Simulation summary

Q: What does HSE06 on r2SCAN geometries give for an O atom (bonded to 1 Ga and 2 Zn; to 2 Ga and 2 Zn without the defect; 2.27 Å from the defect) at an O vacancy holding one H (charge +1; as H on metal; the missing O was bonded to 1 In, 1 Ga and 2 Zn; nearest metals Zn at 2.1 Å, Ga at 2.1 Å, In at 2.1 Å, Zn at 2.3 Å and Zn at 3.3 Å) in a-InGaZnO₄ (remark: such values missed their lab check; a learned potential made the glass; the sign means little, as η is near 1)?
A: The ¹⁷O quadrupolar coupling constant C_Q is 4.28 MHz.

Task: estimate the DFT-r2SCAN result for the 15 non-hydroxyl O atoms (those within 4 Å of the defect) at interstitial H (charge +1; as a hydroxyl; nearest metals Ga at 2.3 Å, Ga at 2.5 Å, Ga at 2.6 Å, In at 2.7 Å and In at 3.5 Å) in non-crystalline In–Ga–Zn oxide with [In]:[Ga]:[Zn] = 2:2:1 (remark: not checked against measurements; a learned potential made the glass; includes a lasting rearrangement of the glass; without the cell's charged background, about 0.2 eV higher per unit of positive charge).
Answer: initial-state ⟨EB(defect) − EB(no defect)⟩ for the O 1s level of the same atoms 0.07 eV